Calculated properties

Formula  Space group  observed  Method  Result
Sc3AlN2  P63/mmc  -  phonons alone in r2SCAN, at 300 K  mean free path of electrons at 300 K in r2SCAN, with any correction for spin-orbit coupling 6.3 nm; phonon-limited resistivity at 300 K in r2SCAN, with any correction for spin-orbit coupling 30.07 μΩ cm
Ba5Mg4Zn4  I4/m  -  phonons alone in r2SCAN, at 300 K  mean free path of electrons at 300 K in r2SCAN, with any correction for spin-orbit coupling 2.1 nm; phonon-limited resistivity at 300 K in r2SCAN, with any correction for spin-orbit coupling 154.95 μΩ cm
Y3As2Te  P-3m1  -  the Boltzmann equation for a metal (on r2SCAN's electron-phonon coupling, with PBEsol's spin-orbit correction)  mean free path of electrons at 300 K in r2SCAN, with any correction for spin-orbit coupling 15.3 nm; phonon-limited resistivity at 300 K in r2SCAN, with any correction for spin-orbit coupling 19.95 μΩ cm; resistivity at 300 K of a square wire 8 nm wide in r2SCAN, with any correction for spin-orbit coupling 41.7 μΩ cm; Drude lifetime of the electrons at 300 K in r2SCAN, with any correction for spin-orbit coupling 21.2 fs; ratio of the highest to the lowest resistivity by direction in r2SCAN, with any correction for spin-orbit coupling 2.98; phonon-limited resistivity at 300 K along the best direction in r2SCAN, with any correction for spin-orbit coupling 15.53 μΩ cm
Zr2NbC2  C2/m  -  phonons alone in r2SCAN, at 300 K  mean free path of electrons at 300 K in r2SCAN, with any correction for spin-orbit coupling 5.1 nm; phonon-limited resistivity at 300 K 40.40 μΩ cm
Y3As2S  Immm  -  phonons alone in r2SCAN, at 300 K  mean free path of electrons at 300 K in r2SCAN, with any correction for spin-orbit coupling 13.3 nm; phonon-limited resistivity at 300 K in r2SCAN, with any correction for spin-orbit coupling 16.73 μΩ cm
Zr3SnN  Cmcm  -  the Boltzmann equation for a metal (on r2SCAN's electron-phonon coupling, with PBEsol's spin-orbit correction)  mean free path of electrons at 300 K in r2SCAN, with any correction for spin-orbit coupling 6.1 nm; phonon-limited resistivity at 300 K 34.38 μΩ cm; resistivity at 300 K of a square wire 8 nm wide in r2SCAN, with any correction for spin-orbit coupling 24.4 μΩ cm; Drude lifetime of the electrons at 300 K in r2SCAN, with any correction for spin-orbit coupling 12.6 fs; ratio of the highest to the lowest resistivity by direction in r2SCAN, with any correction for spin-orbit coupling 4.56; phonon-limited resistivity at 300 K along the best direction in r2SCAN, with any correction for spin-orbit coupling 17.16 μΩ cm
HfTaAlC  P-6m2  -  the Boltzmann equation for a metal (on r2SCAN's electron-phonon coupling, with PBEsol's spin-orbit correction)  mean free path of electrons at 300 K in r2SCAN, with any correction for spin-orbit coupling 8.4 nm; phonon-limited resistivity at 300 K 28.69 μΩ cm; resistivity at 300 K of a square wire 8 nm wide in r2SCAN, with any correction for spin-orbit coupling 44.7 μΩ cm; Drude lifetime of the electrons at 300 K in r2SCAN, with any correction for spin-orbit coupling 14.4 fs; ratio of the highest to the lowest resistivity by direction in r2SCAN, with any correction for spin-orbit coupling 1.50; phonon-limited resistivity at 300 K along the best direction in r2SCAN, with any correction for spin-orbit coupling 25.49 μΩ cm
Li5Sn2  R-3m  -  the Boltzmann equation for a metal (on r2SCAN's electron-phonon coupling, with PBEsol's spin-orbit correction)  mean free path of electrons at 300 K in r2SCAN, with any correction for spin-orbit coupling 14.6 nm; phonon-limited resistivity at 300 K in r2SCAN, with any correction for spin-orbit coupling 17.83 μΩ cm; resistivity at 300 K of a square wire 8 nm wide in r2SCAN, with any correction for spin-orbit coupling 45.3 μΩ cm; Drude lifetime of the electrons at 300 K 15.8 fs; ratio of the highest to the lowest resistivity by direction in r2SCAN, with any correction for spin-orbit coupling 1.31; phonon-limited resistivity at 300 K along the best direction in r2SCAN, with any correction for spin-orbit coupling 16.42 μΩ cm
TiNb2C3  C2/m  -  phonons alone in r2SCAN, at 300 K  mean free path of electrons at 300 K in r2SCAN, with any correction for spin-orbit coupling 4.6 nm; phonon-limited resistivity at 300 K 22.86 μΩ cm
Zr3ZnC  Cmcm  -  phonons alone in r2SCAN, at 300 K  mean free path of electrons at 300 K in r2SCAN, with any correction for spin-orbit coupling 3.2 nm; phonon-limited resistivity at 300 K in r2SCAN, with any correction for spin-orbit coupling 60.91 μΩ cm
V8O  P42/mnm  -  phonons alone in r2SCAN, at 300 K  mean free path of electrons at 300 K in r2SCAN, with any correction for spin-orbit coupling 3.0 nm; phonon-limited resistivity at 300 K 40.33 μΩ cm
LiBa4Ag3  Pmm2  -  phonons alone in r2SCAN, at 300 K  mean free path of electrons at 300 K in r2SCAN, with any correction for spin-orbit coupling 4.8 nm; phonon-limited resistivity at 300 K 53.31 μΩ cm
RbY3S4  P63/mmc  -  phonons alone in r2SCAN, at 300 K  mean free path of electrons at 300 K in r2SCAN, with any correction for spin-orbit coupling 3.2 nm; phonon-limited resistivity at 300 K in r2SCAN, with any correction for spin-orbit coupling 84.05 μΩ cm
LaIn4  Imma  -  phonons alone in r2SCAN, at 300 K  mean free path of electrons at 300 K in r2SCAN, with any correction for spin-orbit coupling 5.7 nm; phonon-limited resistivity at 300 K in r2SCAN, with any correction for spin-orbit coupling 38.39 μΩ cm
Zr2NbGe2  P4/mbm  -  phonons alone in r2SCAN, at 300 K  mean free path of electrons at 300 K in r2SCAN, with any correction for spin-orbit coupling 11.5 nm; phonon-limited resistivity at 300 K 18.30 μΩ cm
Ta2Si  I4/mcm  resistivity = 124 μΩ cm (293 K)  the Boltzmann equation for a metal (on r2SCAN's electron-phonon coupling, with PBEsol's spin-orbit correction)  mean free path of electrons at 300 K in r2SCAN, with any correction for spin-orbit coupling 6.6 nm; phonon-limited resistivity at 300 K 39.43 μΩ cm; resistivity at 300 K of a square wire 8 nm wide in r2SCAN, with any correction for spin-orbit coupling 46.6 μΩ cm; Drude lifetime of the electrons at 300 K in r2SCAN, with any correction for spin-orbit coupling 14.5 fs; ratio of the highest to the lowest resistivity by direction in r2SCAN, with any correction for spin-orbit coupling 1.52; phonon-limited resistivity at 300 K along the best direction in r2SCAN, with any correction for spin-orbit coupling 30.48 μΩ cm